Calculated properties

Ga2PdPtLa (100) (P4/nmm), film thickness 4.3 Å; mBEEF; work function 3.2 eV
MnS2 (Pm), neutral Cu(i) defect, simulation box of 24 atoms; PBEsol+DMFT; largest lasting moment of a d shell in the paramagnet 3.000 μB; largest instantaneous moment of a d shell 3.270 μB
AgRbO2 (Pmmm); r2SCAN+D4; calculated widest gap near the Fermi level 1.053 eV; calculated gap between filled and empty levels 1.053 eV
A15 AlMo3 (Pm-3n), Pb(Mo) defect, 1-in-24 replacement; HSE06; density of states within about 0.4 eV of the Fermi level 0.407 states/eV per atom